When the reaction Rh(C2H4)2(acac)* → Rh(CH3C(O)CHC(CH2)O)(C2H4)2* + H* on Rh(211) precovered with 1.7 acac per nm² (1.78 nm² cell, acac: acetylacetonate) is calculated with harmonic transition-state theory on optB88-vdW//rev-vdW-DF2 (remark: the same calculation in rev-vdW-DF2 missed its lab check on clean surfaces' barriers; any barrier to entering the layer is left out; may be too fast, as any rise to the separated fragments isn't counted), the log10 of the reactive sticking probability at 300 °C, assuming no blocking by the layer is -0.1. When the loss of one H atom from adsorbed CH3CH2OH to the Mo(110) surface, leaving CH2CH2OH* and H*, at an oxygen precoverage of 10.7 atoms per nm² (simulation cell of 1.12 nm² in the surface plane) is calculated with harmonic transition-state theory on r²SCAN+rVV10//rev-vdW-DF2 (remark: the same calculation in rev-vdW-DF2 missed its lab check on clean surfaces' barriers; the layer has a lower arrangement that the search missed; the layer rearranges into a higher form than its reference, and a lower one may exist; any barrier to entering the layer is left out), the log10 of the reactive sticking probability at 300 °C, assuming no blocking by the layer is -1.9. We ran harmonic transition-state theory on RPBE//rev-vdW-DF2 on the HCOOH* → HCOO* + H* step on the (0001) facet of Ru precovered with 0.6 p-cymene per nm² (1.59 nm² cell, cymene: p-cymene) (remark: any barrier to entering the layer is left out) and found that its log10 of the reactive sticking probability at 300 °C, assuming no blocking by the layer is -4.5. We ran harmonic transition-state theory on r²SCAN+rVV10//rev-vdW-DF2 on the CH3CH(CH3)OH* → CH3CH(CH3)O* + H* step on the (111) facet of Ir precovered with 1.9 hfac per nm² (1.61 nm² cell, hfac: hexafluoroacetylacetonate) (remark: the same calculation in rev-vdW-DF2 missed its lab check on clean surfaces' barriers; any barrier to entering the layer is left out; may be too fast, as any rise to the separated fragments isn't counted) and found that its log10 of the reactive sticking probability at 300 °C, assuming no blocking by the layer is -0.6.